Calculated properties

We ran HSE on a V_O–H complex near the a-Al2O3/β-Ga2O3(-201) interface (β-Ga2O3, d = 3.3 Å from interface 1) (remark: one site in one model; shallow levels aren't counted; the passivant doesn't stay bonded at the defect) and found that its most stable charge state q with Fermi level at the valence-band maximum of β-Ga2O3 is 3 e and its favored defect charge state with the Fermi level at E_C of β-Ga2O3 is 1 e.
When one impact of a neutral 25 eV H atom on H-passivated 2×1 Si(100) surface with each dimer atom capped by a single H (at the instant of maximum force on the projectile, normal incidence onto a 0 K slab, aimed 0.1 Å from the highest Si, flight line 0.58 Å from H (1.4 Å above the top) and 0.10 Å from Si (at the top)) is calculated with r2SCAN molecular dynamics (remark: the pseudopotentials make the closest collision's repulsion too low; one trajectory, not a mean), the instantaneous distance of the projectile from the nearest silicon atom is 0.72 Å, the projectile depth below the topmost host atom (negative if above) is -0.66 Å and the kinetic energy E_kin of the bombarding particle is 3.01 eV.
When a Si atom (in a molecule with no bond to the surface; bonded to O and 3 C) of intact adsorbed SiMe3(OMe) on Ru(0001) with a quarter monolayer of atomic oxygen adsorbed at hcp hollows in a (2×2) arrangement (surface coverage 0.99 nm⁻²) is calculated with r2SCAN ΔSCF on r2SCAN+rVV10 geometries (remark: not checked against measurements; the hole is probably overscreened in this small cell), the core-level Si 2p3/2 binding-energy shift (relative to Si bonded to O and 3 C in gaseous SiMe3(OMe), after adding the adsorbate-free surface's work function) is -0.11 eV and the final-state (screening) part of the Si 2p3/2 shift (relative to Si bonded to O and 3 C in gaseous SiMe3(OMe), after adding the adsorbate-free surface's work function) is -1.66 eV.
When a calcium–hydrogen defect pair (Ca_Al–H_i) in aluminium nitride (net spin moment: 0 μB for charge 0, 1 μB for charge -1, metastable defect configuration for charge -1) is calculated with DD-r2SCAN + one-dimensional multiphonon theory with HSE06 coupling (remark: one charge is never the lowest (negative U); one vibration describes it poorly; such values missed their lab check badly, and real capture can be far faster), the direct multiphonon electron capture cross-section at room temperature, charge state 0 is 3.4e-18 cm².